First-principles data

Calculations on YCo2B2 [I4/mmm] with r2SCAN+rVV10 yield a share of sunlight that a flat surface absorbs of 47 %, a plasmonic quality −ε1/ε2 at 633 nm of 0.00, a reflectance at 633 nm of 51 %, a transmittance of daylight through a film 10 nm thick of 32 %, a contrast of the reflectance between polarisations at 633 nm of 0 points and a ratio of the second-greatest to the greatest of the three principal plasma energies of 0.77.
With r²SCAN, we obtain for LiTi6Nb3O20 [Cmm2] a density of 4.57 g/cm³, an energy above competing phases of 29 meV/atom and a cohesive energy of 6.64 eV/atom.
With r²SCAN, we obtain for LiAuAs2I8 [P-1, #2] a net magnetic moment of 0.00 μB/atom.
Calculations on RuIrBe2 [Fm-3m, #225] with PBE yield a volume of 10.9 Å³/atom.